Simulation summary

- amorphous Al2O3 with 7.2 OH per nm², surface O atom (bonded to 3 Al, and to Al of the adsorbate; 1.6 Å below the adsorbate-free surface's top heavy atom) beside reacted AlMe3 (split into C2H6Al (on O) and CH3 (on Al)), coverage 0.90 per nm²: r²SCAN+rVV10 (remark: one small patch, and a learned potential made the glass; the surface is metastable, as it has a lower form; other products may be lower) shortest O-Al bond distance 1.88 Å, distance from O to its farthest bonded Al neighbor 2.12 Å, d(O–Al_ads) 1.94 Å